| Crystal | Space group | Functional | Result |
|---|---|---|---|
| In$_{3}$AsSe$_{2}$S | Pmn2$_{1}$ | r2SCAN+rVV10 | quadrupole coupling size (S) 14.8 MHz; highest NQR line (S) 7.42 MHz |
| LiCaBrCl$_{2}$ | P2$_{1}$/m | r2SCAN+rVV10 | quadrupole coupling size (Ca) 0.158 MHz; highest NQR line (Ca) 0.034 MHz; field gradient Vzz (Br) 3.72 ×10²¹ V/m²; field gradient's asymmetry (Br) 0.85; quadrupole coupling size (Br) 27.7 MHz; highest NQR line (Br) 15.4 MHz |
| ScNiRhIr | Pmmm | r2SCAN | quadrupole coupling size (Ni) 3.29 MHz; highest NQR line (Ni) 1.71 MHz; field gradient Vzz (Rh) -5.96 ×10²¹ V/m²; field gradient's asymmetry (Rh) 0.40 |
| La2CoInGa | P4/mmm | r2SCAN | quadrupole coupling size (Co) 153 MHz; highest NQR line (Co) 32.8 MHz; field gradient Vzz (In) -14.4 ×10²¹ V/m²; field gradient's asymmetry (In) 0.00; quadrupole coupling size (In) 268 MHz; highest NQR line (In) 44.7 MHz |